DFT results

- Ni$_{6}$CoPt (P$\bar{6}$m2): LDA (remark: doubtful: it includes the strain energy of another functional's geometry) excess enthalpy over a mechanical mixture of P63/mmc Ni$_{3}$Pt and P63/mmc Ni$_{3}$Co 12.7 meV atom⁻¹